[r2SCAN] tetragonal LaVSi in P4/nmm (remark: metallic, and in good metals electrons carry most of the heat): bulk over shear modulus = 1.82, longitudinal sound speed = 4.11 km/s, transverse sound speed = 2.32 km/s, mean sound speed = 2.58 km/s, Debye temperature = 274 K, minimum lattice thermal conductivity = 0.62 W/(m K)